Calculated properties

gas-phase reaction Al(OEt)3 → AlH(OEt)2 + MeCHO by CCSD(T)//PBE0-D3(BJ) (remark: not checked against measurements; the saddle lies below the separated products) -> ΔH‡_298K for a single step 170.0 kJ mol⁻¹
PH3 adspecies on the Si termination of tetragonal MoSi2(112) by detailed balance with unit sticking on rev-vdW-DF2 (remark: this method missed its lab check on binding energies) -> log10 k_des(200 °C) in s⁻¹ 9.6, log10 k_des(300 °C) in s⁻¹ 10.5, log10 k_des(400 °C) in s⁻¹ 11.1
C (carbon) (space group #227), Y(C), net charge -1 e by r2SCAN (remark: such values missed their lab check) -> initial-state C 1s ΔBE referenced to the defect-free host (1 atom, distance to defect center 2.0 Å, algebraic minimum over 2 nonequivalent sites at that distance) -3.61 eV, C 1s BE(defective) − BE(pristine), initial state only, 3-atom mean for the higher-valued of 2 kinds of site at 2.0 Å from the defect centre -3.55 eV, carbon 1s initial-state chemical shift in binding energy, referenced to the perfect lattice and averaged over the 9 atoms in the lower-valued of 2 distinct sets lying 2.6 Å from the centre of the defect -0.72 eV, C 1s BE(defective) − BE(pristine), initial state only, 3-atom mean for the higher-valued of 2 kinds of site at 2.6 Å from the defect centre -0.67 eV, initial-state C 1s core-level binding energy shift relative to the pristine crystal for an atom 4.0 Å from the defect center -0.73 eV
atomic C on the Si-terminated C54-TiSi2(111) surface, axes a < b < c, 1.5 C atoms/nm², most stable site by RPBE on rescaled rev-vdW-DF2 geometries (remark: the same calculation in rev-vdW-DF2 missed its lab check on pure metals; the clean surface is partly reconstructed; a host atom moved far off its site) -> E_ads = E(slab + C) − E(slab) − [E(CH4, gas) − 2 E(H2, gas)] 1.91 eV
beta-silicon nitride, Cr(Si), lowest formation energy configuration for each q by DD-r2SCAN (remark: the supercell may bias an open shell's anisotropy; not checked against measurements) -> slope of defect formation energy vs. (001) biaxial tensile strain, charge state -1, Fermi level at VBM -106 meV/%, strain derivative of the defect formation energy for uniaxial stress along [100] (tensile strain positive), charge state -1, EF at the VBM, minimum over defect orientations -56 meV/%, max. dE_f/dε over orientations (uniaxial stress ∥ [100], tensile ε > 0, q = -1, EF = E_VBM) -8 meV/%
oxygen vacancy in amorphous mixed In–Zn oxide, metal ratio In:Zn = 1:3, EF − E_CBM = 0, Δμ = 0 with respect to ½O2 by HISS (remark: a learned potential made the glass; not checked against measurements) -> spread (σ) between samples of the formation energy at the lowest-energy site, charge state +2 0.42 eV, spread (σ) between samples of the formation energy at the lowest-energy site, charge state 0 0.36 eV
bare Mo(110), reaction Mo(PhEt)2 → Mo(PhEt)* + PhEt* (Mo(PhEt)2 = bis(ethylbenzene)molybdenum) at a full inhibitor layer of 3-hexyne (bound by hexyne → C6H9* + ½ H2; 3.3 per nm²), 1.54 nm² cell by rev-vdW-DF2//r2SCAN+rVV10 (remark: not checked against measurements; a structure isn't fully relaxed; a surface atom is drawn up, over an unknown barrier; from a constrained structure, not a true saddle; its electronic state is in doubt; the inhibitors move aside, over an unknown barrier) -> transition-state energy referenced to the reactants at infinite separation 8.11 eV, increase in TS energy caused by the inhibitor, relative to the uninhibited surface, each at its best site 11.01 eV
dissociation of adsorbed AlClI3 into adsorbed AlI3 and Cl on the Al/Ir-terminated IrAl(110) surface by optB88-vdW//rev-vdW-DF2 (remark: the same calculation in rev-vdW-DF2 missed its lab check; a bond is so stretched that an adsorbate may be little more than its pieces; the path may rise further; the barrier may be far too high, as the path may not begin at the reactant's lowest pose; only an estimate, as no saddle converged) -> forward barrier Ea,fwd, referenced to the adsorbed reactant 1.34 eV